Crystal; Space group; Method; Remark; ΔEf [eV atom⁻¹]
CdZn3S3Se; R3m; r2SCAN; doubtful: it includes the strain energy of another functional's geometry; -0.88
SnGe3Te4; C2/m; r2SCAN+rVV10; doubtful: it includes the strain energy of another functional's geometry; -0.08
Ba2LaRuO6; R-3; PBEsol; -; -2.46
BiSbS3; Cm; PBE+D3(BJ); -; -0.38
ordered GaAs0.2Sb0.8; P4/mmm; PBE+D3; doubtful: it includes the strain energy of another functional's geometry; 0.13
SnGeCO; P3m1; RPBE; doubtful: it includes the strain energy of another functional's geometry; 0.19
Ta3Nb4N7; I4mm; PBE; -; -0.97
YLuSbBi; R3m; PBE; -; -0.96